Simulation summary

RuAsO4 (space group I4_1md) by PBEsol+U -> static dielectric constant 21.4
Ga2SiSe (space group I-42d) by r²SCAN -> static dielectric constant 14.3
SrTiTeO6 (space group P-31c) by r²SCAN -> static dielectric constant 12.7
Bi6O8S (space group R-3) by r²SCAN -> static dielectric constant 32.6
ZnPt3O6 (space group Cmmm) by r²SCAN -> static dielectric constant 15.6
As2Te2Se (space group R-3m) by r2SCAN and r2SCAN+rVV10 -> static dielectric constant 219.0 [measured: As2Te2Se (amorphous): static permittivity 20]
CsAu3S2 (space group P-3m1) by r2SCAN and r2SCAN+rVV10 -> static dielectric constant 7.6
CsGdHgSe3 (space group Cmcm) by r2SCAN+rVV10 and PBEsol -> static dielectric constant 13.3
TlIn3S5 (space group C2/m) by r²SCAN -> static dielectric constant 24.4
Sr2TiSnO6 (space group C2/m) by r²SCAN -> static dielectric constant 29.1
YScN2 (space group R-3m) by r²SCAN -> static dielectric constant 64.6
Li5GaS4 (space group P2_1/m) by r²SCAN -> static dielectric constant 12.5
CrTiVSe4 (space group Cm) by r2SCAN and PBEsol+U -> static dielectric constant 17.1
Lu(SeO3)F (space group P2_1/m) by r²SCAN -> static dielectric constant 7.7
SrAgInF6 (space group P4_2nm) by r²SCAN (remark: has imaginary modes) -> static dielectric constant 7.7
Cd4Te3Se (space group R3m) by r2SCAN and r2SCAN+rVV10 -> static dielectric constant 10.5
Y3CoO6 (space group Cmc21) by r2SCAN+U and HSE06 -> static dielectric constant 14.6
K2Co(HPO3)2·2H2O (space group C2/m) by r2SCAN+U and HSE06 -> static dielectric constant 6.4
SrMg5P4 (space group P-3m1) by r²SCAN -> static dielectric constant 17.0
Sc2Ti4O9 (space group Cc) by r2SCAN+U and HSE06 -> static dielectric constant 17.9
BaAl4As2O12 (space group I4/m) by r²SCAN -> static dielectric constant 10.8
Zn3Al2SeS5 (space group R3) by r²SCAN -> static dielectric constant 8.1
RbNa2AuO2 (space group Pnnm) by r²SCAN -> static dielectric constant 9.8
CuIn5Te8 (space group P-42m) by r2SCAN and r2SCAN+rVV10 -> static dielectric constant 13.0